Calculated properties

monoclinic HfO$_2$, vacant O site neighboring a substitutional In impurity at the Hf site, O site in a shell of 3 Hf, mean radius 2.08 Å, charge states -1 and -2 with net moments of 0 μB and 1 μB respectively
functional: r2SCAN
remark: one charge would lose its carrier to a band; from an extrapolated curve; such barriers missed their lab check, and real ones can be far lower
Marcus electron-capture barrier, q = -1: 0.22 eV

InGaZnO4 in P2/m, Re on Ga's site, with its cations ordered, net spin 0 μB at charge +4 and 1 μB at charge +3
functional: HSE06
remark: such barriers missed their lab check, and real ones can be far lower
Marcus electron-capture barrier, q = +4: 0.58 eV
E$_b$,p (classical, CC diagram, q = +3 before capture): 0.04 eV
Marcus activation energy for hole capture by the defect in charge state +3: 0.04 eV

4H-SiC in P63mc, interstitial Ti, net spin 2 μB at charge +2 and 3 μB at charge +1
functional: DD-r2SCAN
remark: such barriers missed their lab check, and real ones can be far lower
Marcus electron-capture barrier, q = +2: 0.87 eV
E$_b$,p (classical, CC diagram, q = +1 before capture): 1.77 eV
Marcus activation energy for hole capture by the defect in charge state +1: 2.01 eV

α-quartz SiO$_2$, vacant O site neighboring a substitutional As impurity at the Si site, spin state with total moment 0 μB for defect charge +1 and 1 μB for defect charge 0, metastable form of the defect at charge +1
functional: HSE06
remark: such barriers missed their lab check, and real ones can be far lower
Marcus electron-capture barrier, q = +1: 0.25 eV
E$_b$,p (classical, CC diagram, q = 0 before capture): 1.97 eV
Marcus activation energy for hole capture by the defect in charge state 0: 0.89 eV

Si-I, substitutional Au impurity, total spin moment of 1 μB in the 0 charge state and 0 μB in the -1 charge state
functional: r2SCAN
remark: the spin is unsure; the carrier changes its orbital on the way; such barriers missed their lab check, and real ones can be far lower
Marcus electron-capture barrier, q = 0: 0.15 eV

wurtzite GaN, substitutional Si impurity at the N site, total spin moment of 2 μB in the +1 charge state and 1 μB in the 0 charge state
functional: r2SCAN
remark: one charge is never the lowest (negative U); the same atoms are lower as another defect; the carrier changes its orbital on the way; such barriers missed their lab check, and real ones can be far lower
Marcus electron-capture barrier, q = +1: 0.78 eV
Marcus activation energy for hole capture by the defect in charge state 0: 0.03 eV

β-Ga$_2$O$_3$, H interstitial neighboring a vacant O site, at the O site with 4 Ga neighbors (average distance 2.01 Å), spin moment 0 μB in the +3 charge state and 1 μB in the +2 charge state, with the +2 charge state in a metastable structure
functional: HSE06
remark: one charge is never the lowest (negative U); the pair isn't bound at some charges; the host also self-traps holes; from an extrapolated curve; such barriers missed their lab check, and real ones can be far lower
Marcus activation energy for hole capture by the defect in charge state +2: 1.68 eV

α-Al$_2$O$_3$, substitutional P impurity at the O site, total spin moment of 0 μB in the +1 charge state and 1 μB in the 0 charge state
functional: r2SCAN
remark: a lower electronic state was found; such barriers missed their lab check, and real ones can be far lower
Marcus electron-capture barrier, q = +1: 0.42 eV

β-Si$_3$N$_4$, substitutional Pd impurity at the Si site, total spin moment of 3 μB in the -1 charge state and 2 μB in the -2 charge state
functional: HISS
remark: the spin is unsure; such barriers missed their lab check, and real ones can be far lower
Marcus activation energy for hole capture by the defect in charge state -2: 1.70 eV